crystal & symmetry & case & method & mean distance to the closest neighbouring atom [angstrom] & slab thickness between the outermost nuclei [angstrom] & closest atom–atom distance [angstrom] \\
\hline
TlBiS2 (thallium bismuth disulfide) & R-3m & (11-20) surface plane, film 8.2 angstroms in thickness & GGA-PBEsol & 2.688 & 6.455 & 2.564 \\
NaCl-type hafnium(IV) carbide & - & (001) surface plane, film 4.6 angstroms in thickness & LDA & 2.175 & 2.191 & 2.175 \\
TiSb2 (titanium diantimonide) & I4/mcm & (101) surface plane, film 8.7 angstroms in thickness & r²SCAN & 2.792 & 7.260 & 2.760 \\
ordered Ga0.8Al0.2As & Cm & (010) surface plane, film 6.1 angstroms in thickness & GGA-PBE & 2.482 & 4.561 & 2.458 \\